Calculated properties

Calculations on a neutral Zr vacancy (VZr) in ZrTiPt2Si4 [Pm] (32-atom cell, chemical potentials of the pure elements) with PBE yield an E_form of 2.33 eV.
Calculations on a neutral Cr vacancy (VCr) in C15 NbCr2 [Fd-3m] (supercell size: 24 atoms, chemical potential limit: Cr-rich) with PBEsol yield an E_form of 2.76 eV.
Calculations on a neutral Si vacancy (VSi) in willemite-II Si3N4 (supercell size: 28 atoms, chemical potential limit: N-rich) with r2SCAN yield an E_form of 7.68 eV.
Calculations on a neutral Zr-on-Co antisite in ZrCoBi [F-43m] (24-atom cell, from the pure elements) with r2SCAN yield an E_form of 5.17 eV.
Calculations on a neutral Ga-on-Lu antisite defect (GaLu) in Lu2AlGaB8 [Amm2] (24-atom cell, chemical potentials of the pure elements) with PBEsol yield an E_form of 4.84 eV.
With r²SCAN+SOC, we obtain for a neutral Hg vacancy (VHg) (site 5 of 5) in ordered HgS0.6Te0.4 [Cm] (30-atom cell, chemical potentials of the pure elements) (remark: doubtful: it includes the strain energy of another functional's geometry) an E_form of 1.37 eV.
With PBEsol, we obtain for a neutral N vacancy (VN) in Cu4NH [P-42m] (biaxially strained by +1.2% in the (001) plane, supercell of 24 atoms, pure-element chemical potentials) an E_form of -1.29 eV.
With r2SCAN, we obtain for neutral Li in an interstitial position (Li(i)) in TiO2 [Pnma] (supercell size: 24 atoms, chemical potential limit: O-rich) (remark: doubtful: it includes the strain energy of another functional's geometry) an E_form of -1.23 eV.